Crystal; Symmetry; System; Method; Remark; Mean first-shell distance ⟨R⟩ for the Se site [Å]
Cs2BaCd2Se4; C2/m, no. 12; -; HSE06; -; 2.715
Ga2Si2Se7; C2/m; -; r2SCAN; -; 2.318
CSe2 (carbon diselenide); C2/c, no. 15; -; r2SCAN+D3(BJ); -; 1.692
Fe2Ga2Se5; P-3m1, no. 164; in the unit cell of Fe2Ga2S5; r2SCAN+rVV10; doubtful; 2.449
C4H8N12Se6; P21/c, no. 14; -; rVV10; -; 1.927
C4H6N6Se3; C2/c, no. 15; -; HSE06+D3; -; 1.831
ThSnSe3; P21/m; -; r2SCAN; -; 3.170
C2H9N4Se4P; Cc, no. 9; -; rVV10; -; 2.016